## ZnPbTi4N2 [P-6m2], In substituting for Ti (site 2 of 2), 1 in 16
r2SCAN+rVV10 results
ΔE_sub: 4.23 eV